Simulation summary

TASK on r2SCAN+rVV10 geometries run on shorted capacitor of wurtzite Al0.67Sc0.33N (0001) on Mo(110) and under Ru(0001), 8 cation planes thick, ordered alloy with zigzag chains of the rarer cation, bcc Mo and hcp Ru strained to fit the film, abrupt single-domain model, polarized away from the top interface (remark: the same calculation in HSE06 missed its lab check) finished: EC − EF at the interface that the polarisation points away from = 1.98 eV, φBn at the interface where P points from the film into the electrode = 1.73 eV, hole Schottky barrier height with polarization pointing away from the interface = 1.92 eV, hole SBH at the interface on the head side of the polarization vector = 2.17 eV